First-principles data

amorphous In-Ga-Zn oxide (In:Ga:Zn = 4:1:1), In atom (neighbours O at 2.02, 2.04, 2.16 and 2.38 Å; H at 1.78 Å; nearest metal Zn at 3.11 Å; 1.78 Å from the defect) at an O vacancy holding two H (charge 0; as two H on metals; the missing O was bonded to 3 In; nearest metals In at 2.1 Å, In at 2.2 Å, In at 2.2 Å, In at 3.0 Å and In at 3.4 Å); r2SCAN meta-GGA (remark: such values missed their lab check, which had only other elements; a learned potential made the glass); quadrupole coupling C_Q of ¹¹⁵In: -268 MHz; field-gradient asymmetry η: 0.81
a shorted capacitor of polar (Pca21) Hf0.5Zr0.5O2 (001) between Ta-ended TaN(111) electrodes, 8 cation planes thick, ordered alloy, rock-salt TaN strained to fit the film, abrupt single-domain model, polarization counted from cubic fluorite, with 1/2 O added and 1/2 H added for each outermost cation at its top interface, polarized away from the top interface; PBEsol on r²SCAN+rVV10 geometries (remark: not checked against measurements; an electrode reconstructed; a band edge may be pinned at the Fermi level); out-of-plane electric field in the film (negative if it opposes the polarization): 7.6 MV/cm
ruthenium (space group P6₃/mmc), randomly distributed substitutional V on Ru sites, 12.0 for every 100 atomic sites of the perfect crystal; LDA on PBEsol geometries; density of states at the Fermi level: 0.85 states/(eV atom)
diniobium nitride (space group P3̄1m), C at a vacancy trap on the Nb sublattice, C coordination: 5 Nb + 2 N, vacancy E_f included, reference states: C (diamond) and pure Nb; r2SCAN meta-GGA (remark: not checked against measurements; a site further from the vacancy may bind it more); solution energy (without zero-point energy): 2.40 eV
interstitial H near the Si(001)/Si₂N₂O interface, depth 8.4 Å into Si measured from interface 1, 2 Si neighbours bonded at charge +1, 1 Si at charge -1, Fermi energy at the Si VBM, H₂-molecule reference; r2SCAN meta-GGA (remark: one site in one model; not checked against measurements); formation energy (charge +1): 1.02 eV; formation energy (charge 0): 1.68 eV; formation energy (charge -1): 2.21 eV
short-circuited TiN(111)/Pca2_1-HfO₂(001)/TiN(111) heterostructure with each electrode terminated by its Ti plane, 8 cation planes thick, rock-salt TiN strained to fit the film, abrupt single-domain model, polarization counted from cubic fluorite, with 1 O added for each outermost cation at its top interface, polarized away from the top interface, at the interface that the polarization points toward; r²SCAN+rVV10 (remark: not checked against measurements); areal density of contacts from the film's O to the electrode's Ti: 12.7 per nm²; shortest length of contacts from the film's O to the electrode's Ti: 1.98 Å; mean length of contacts from the film's O to the electrode's Ti: 2.11 Å; areal density of contacts from the film's Hf to the electrode's Ti: 28.0 per nm²; shortest length of contacts from the film's Hf to the electrode's Ti: 2.85 Å; mean length of contacts from the film's Hf to the electrode's Ti: 3.30 Å
amorphous SiO2 with 4.1 OH per nm², surface O atom (bonded to Si, and to Ge of the adsorbate; 0.3 Å below the adsorbate-free surface's top heavy atom; one of 2 alike) beside the adsorbed product of the step O-H* + O-GeH3* → (O)2GeH2* + H2 (earlier: Ge2H6 binds at O-H and loses GeH3 as GeH4; GeH3 = germyl), coverage 0.69 per nm²; r²SCAN on r²SCAN+rVV10 geometries (remark: one small patch, and a learned potential made the glass; the surface is metastable, as it has a lower form; the product may have lower forms); Bader charge of O (ground state): -1.46 e; Bader charge of O (with the core hole, counting its charge): -0.82 e; range of the initial-state O 1s shifts over the like atoms (highest less lowest): 0.17 eV
amorphous Ga-Zn oxide (Ga:Zn = 1:5), O atom (bonded to 4 Zn; 2.78 Å from the defect) at an O vacancy holding two H (charge 0; as two H on metals; the missing O was bonded to 4 Zn; nearest metals Zn at 1.6 Å, Zn at 2.1 Å, Zn at 2.1 Å, Zn at 2.7 Å and Zn at 3.5 Å); r2SCAN meta-GGA (remark: such values missed their lab check; a learned potential made the glass; includes a lasting rearrangement of the glass); quadrupole coupling C_Q of ¹⁷O: -1.12 MHz; field-gradient asymmetry η: 0.49
monoclinic HfO₂(1̄11) fluorinated to 18.3 F atoms/nm², surface Hf atom (bonded to 4 F and 4 O; 2.2 Å below the adsorbate-free surface's top heavy atom) beside intact adsorbed SiH3(NiPr2), areal coverage of 0.76 per square nanometer; r²SCAN+rVV10 (remark: the surface is metastable, as it has a lower form; a bond of the surface opens); shortest bond length Hf-F: 1.90 Å; longest bond length Hf-F: 2.22 Å; shortest bond length Hf-O: 2.10 Å; longest bond length Hf-O: 2.42 Å
surface step Hhfac(a) → hfac(a) + H(a) on a Rh(100) slab, Hhfac: hexafluoroacetylacetone (enol), hfac: hexafluoroacetylacetonate; rev-vdW-DF2 (remark: not checked against measurements); reaction energy (each species adsorbed separately): 0.01 eV
short-circuited HfN(111)/Pca2_1-HfO₂(001)/HfN(111) heterostructure with each electrode terminated by its Hf plane, monodomain film of 8 cation layers, rocksalt HfN electrodes strained to the film lattice, sharp interfaces, P relative to cubic fluorite; r²SCAN+rVV10 (remark: the same calculation in HSE06 missed its lab check; the electrode is strained by up to 5.8%); electron barrier (interface that the polarization points away from): 1.12 eV; electron barrier (interface that the polarization points toward): 1.84 eV; hole barrier (interface that the polarization points away from): 3.88 eV; hole barrier (interface that the polarization points toward): 3.16 eV
titanium diboride (space group P6/mmm), C at a vacancy trap on the Ti sublattice, C with 3 NN B, host B off-site, incl. E_f(V_Ti), relative to diamond and pure Ti; r²SCAN+rVV10 on rescaled r²SCAN geometries (remark: not checked against measurements); solution energy (without zero-point energy): 7.93 eV
In-Ga-Zn oxide (amorphous, 2:1:2 metal atomic ratio), In atom (bonded to 6 O; 3.58 Å from the defect) at interstitial H (charge -1; as H on metal; nearest metals Zn at 1.7 Å, Ga at 2.0 Å, Zn at 2.0 Å, Ga at 3.1 Å and Zn at 3.2 Å); LAK on r²SCAN geometries (remark: such values missed their lab check, which had only other elements; a learned potential made the glass; usually not the lowest form at this charge); quadrupole coupling C_Q of ¹¹⁵In: -272 MHz
Pt(CH₃)₂(CO)₂ adsorbate on the Si-terminated (011) surface of PtSi (axis setting b < a < c) precovered with 2.5 H atoms per nm², in-plane cell area 1.58 nm²; rev-vdW-DF2 (remark: it may split as it lands); net Bader charge on the adsorbate: -0.89 e; work function change on adsorption: 0.02 eV; highest harmonic wavenumber of the adsorbate: 3055 cm-1
WC (space group P-6m2), In migration by the vacancy mechanism, on C's site, paired with a vacancy of C, rich limits set by the pure elements or spontaneous vacancies, ignoring other compounds; optB86b-vdW on r²SCAN geometries (remark: the same calculation in r2SCAN missed its lab check; an upper bound; diffusion in real samples may be far faster); activation energy of diffusion with equilibrium vacancies (W-rich): 4.78 eV; activation energy of diffusion with equilibrium vacancies (C-rich): 5.28 eV
reaction Si2H6* → 2 SiH3* on Si-terminated tetragonal MoSi2(112) precovered with 4.0 N(CH3)2 per nm², in-plane cell area 1.24 nm²; harmonic transition-state theory on rev-vdW-DF2 (remark: this method missed its lab check on clean surfaces' barriers; an adsorbed state may be short-lived; the barrier may be too high, as the path starts above the reactants' lowest state); log10 of the backward rate constant in s⁻¹ (300 °C, per site at unit coverages): -2.7
InGaZnO4 (R3m) with Ge on 4% of the Zn sites (4.9×10²⁰ cm⁻³), crystal with Ga and Zn in separate layers, periodic array of neutral dopants, at the undoped r2SCAN lattice, no spin-orbit coupling; r2SCAN meta-GGA (remark: not checked against measurements); dopant scattering potential for electrons (rms matrix element times cell volume, between states 0.50 Å⁻¹ apart and 0.80 eV from the band edge): 110 eV Å³
Ti(NMe2)4 adsorbed on Si(110), with one H on each top Si atom, non-dissociative adsorption, θ = 0.80 nm⁻²; ωB97M-V//r²SCAN+rVV10 (remark: not checked against measurements); adsorption energy (negative if bound): -0.67 eV
4H-silicon carbide, oxygen at the carbon position neighboring titanium at the silicon position, 4H polytype, charge +1, spin 1/2, on the hexagonal site of C and the quasi-cubic site of Si, about Cs symmetry, nucleus: Ti with 3 C at 2.00 to 2.14 Å and 1 O at 2.13 Å, part of the defect and with the most spin; HSE06 hybrid DFT (remark: not checked against measurements); quadrupole coupling eQVzz/h of ⁴⁷Ti: -30.0 MHz; field-gradient asymmetry η: 0.64
reactant complex of the gas-phase protolysis Cu(dmap)2 + CH3CH(CH3)OH → Cu(CH3CH(CH3)O)(dmap) + Hdmap, doublet; Hdmap: 1-dimethylamino-2-propanol, dmap: 1-dimethylamino-2-propoxide; r²SCAN-D4//ωB97X-D3(BJ) (remark: not checked against measurements); enthalpy at 298 K relative to the separated reactants: -51.1 kJ/mol
PZT 50/50 (space group R3m), erbium at the lead position, site 3a, first coordination shell 9 × O, average site–O distance 2.77 Å; r²SCAN with HSE06 band edges (remark: a further charge may be stable; this method missed its lab check); highest stable charge: 1 e; lowest stable charge: 0.00 e
amorphous indium zinc oxide with an atomic In:Zn ratio of 2:1, In atom (bonded to 5 O; 3.20 Å from the defect) at an O vacancy (charge +2; the missing O was bonded to 3 In; nearest metals In at 1.9 Å, In at 2.2 Å, In at 2.5 Å, In at 3.0 Å and In at 3.2 Å); r2SCAN meta-GGA (remark: not checked against measurements; a learned potential made the glass; without the cell's charged background, about 0.2 eV higher per unit of positive charge; with the core hole its sign may differ); initial-state In 1s binding-energy shift (relative to its element's mean in the defect-free film): 0.34 eV; initial-state In 1s binding-energy shift (relative to the same atom without the defect): -0.16 eV
amorphous InGaZnO4 with 6.9 OH per nm², band of the antisymmetric Si-Cl stretch of Cl bonded to Si (3 modes per cell) at the reacting site after the step O-H* + Si2Cl6 → O-Si(SiCl3)Cl2* + HCl (SiCl3 = trichlorosilyl), 1.2 nm² cell; r²SCAN+rVV10 (remark: one small patch, and a learned potential made the glass; the product may have lower forms); mean length of the stretching bonds: 2.051 Å; Cartesian force constant between the bond's two atoms (along the bond): 14.4 eV/Å²; share of the named motion in the band: 76 %
alpha-alumina (space group R3̄c), iron interstitial defect, global-minimum configuration found for each charge state; DD-r²SCAN (remark: the supercell may bias an open shell's anisotropy; not checked against measurements); lowest principal value of the elastic dipole (positive if it expands the crystal) (charge +3, Fermi level at the valence band top): 7.4 eV; middle principal value of the elastic dipole (positive if it expands the crystal) (charge +3, Fermi level at the valence band top): 7.4 eV; highest principal value of the elastic dipole (positive if it expands the crystal) (charge +3, Fermi level at the valence band top): 49.2 eV
amorphous In-Ga-Zn oxide (In:Ga:Zn = 2:1:3), H atom (of a hydroxyl; nearest O at 0.985 and 1.61 Å; its O has Zn at 2.05 Å (which has 5 O), Zn at 2.06 Å (5 O), In at 2.21 Å (6 O)) at interstitial H (charge -1; as a hydroxyl; nearest metals In at 2.3 Å, In at 2.5 Å, Zn at 2.5 Å, Zn at 2.6 Å and Zn at 2.7 Å); HSE06 on r²SCAN geometries (remark: such values missed their lab check, which had only other elements; a learned potential made the glass; metals trap two of the electrons, and in HSE06 such forms are almost never as stable as charge +1); quadrupole coupling C_Q of ²H: 0.216 MHz; field-gradient asymmetry η: 0.06
Cu (space group Fm-3m), cleavage through a sheet of Zn on Cu sites in the (100) plane, 3.92 Zn per nm² or 1 per 4 primitive cells of the plane, neutral cell, cut between atomic planes 1.79 Å apart, with Zn on the relaxed surface after cleaving; r2SCAN meta-GGA; work function (of the face with Zn): 4.50 eV
O vacancy with added H near the interface of orthorhombic HfO₂(100) on amorphous SiO₂, 0.3 Å from interface 1, on the orthorhombic HfO₂ side; TASK (remark: one site in one model; shallow levels aren't counted; the passivant doesn't stay bonded at the defect; includes a wider rearrangement of the stack; its depth differs with its charge); stable charge with the Fermi level at the VBM of orthorhombic HfO2: 3 e; stable charge with the Fermi level at the CBM of orthorhombic HfO2: -1 e
the aqueous cleavage of the Si-O bond of Si(CH3)(OH)2-OSiH3 (a cluster model of a low-k organosilicate) by OH⁻, 6 further explicit waters, etchant at 1 mol/L, associative path; r²SCAN-D4/SMD//B3LYP-D4 (remark: this method missed its lab check); Gibbs energy of the reactant complex relative to the separated reactants (25 °C): -20.4 kJ/mol; Gibbs energy of the first transition state relative to the separated reactants (Si-O forms, 25 °C): 42.5 kJ/mol; Gibbs energy of the intermediate relative to the separated reactants (adduct, 25 °C): 24.2 kJ/mol; Gibbs energy of the second transition state relative to the separated reactants (Si-O breaks, 25 °C): 36.6 kJ/mol; Gibbs energy of the product complex relative to the separated reactants (25 °C): -23.6 kJ/mol
B(CH₂)(CH₃)₂ + CH₄ abstraction channel of the gas-phase B(CH₃)₃ + CH₃ reaction; transition-state theory with Eckart tunneling on ωB97M-V//ωB97X-D3(BJ); log10 of the rate constant in cm³ molecule⁻¹ s⁻¹ (100 °C, high-pressure limit): -17.9; log10 of the rate constant in cm³ molecule⁻¹ s⁻¹ (200 °C, high-pressure limit): -16.9; log10 of the rate constant in cm³ molecule⁻¹ s⁻¹ (300 °C, high-pressure limit): -16.1; log10 of the rate constant in cm³ molecule⁻¹ s⁻¹ (400 °C, high-pressure limit): -15.6
carbon (space group Fd3̄m), substitutional arsenic neighboring the carbon self-interstitial, charge -1, Cs symmetry, local vibrational mode: the highest of 5 found about its light atoms, mainly a stretch of C-C; r2SCAN meta-GGA (remark: the defect has a further local mode, which wasn't calculated); isotope shift of the harmonic wavenumber (¹³C in place of ¹²C at the defect's C): -42.2 cm-1; isotope shift of the harmonic wavenumber (¹³C in place of ¹²C at a C 1.33 Å from the defect's C): -23.5 cm-1
CdTe:Na (F-43m, N_Na = 2.3×10²⁰ cm⁻³, 1.56% of Cd sites), non-SOC calculation, ordered array of charge-neutral dopants, undoped r2SCAN+rVV10 cell parameters; LAK on r²SCAN geometries (remark: the same calculation in HSE06 missed its lab check); rise of the absorption edge (undoped host with as many holes in rigid bands): 0.164 eV; optical effective mass (undoped host with as many holes in rigid bands): 0.604 m_e; unscreened plasma energy (undoped host with as many holes in rigid bands): 0.718 eV
near-interfacial V_O defect containing 2 added H atoms, a-SiO₂ on a-InGaZnO₄, 2.2 angstroms inside the InGaZnO₄ (amorphous) from interface 2; HSE06 hybrid DFT (remark: one site in one model; the defect moves or rebonds away from this site; an unsure charge correction; a lower structure may be missing; the passivant doesn't stay bonded at the defect; a nearby site is lower; a lower state of another sort isn't counted; includes a wider rearrangement of the stack; not checked against measurements); passivation reaction energy (negative if exothermic) exchanging atoms with H2 molecules (Fermi level at mid-gap of amorphous InGaZnO4): -3.49 eV